First-principles data

hybrid DFT (HSE06) gives argon at an interstitial site in In4AsP3 in P-43m (an ordered alloy) (remark: the carriers may be the host's own; a lower state may be missing; a charge may not be stable; this method missed its lab check) a transition level above valence band (+2/0) of 0.29 eV and a transition level below conduction band (+2/0) of 0.86 eV.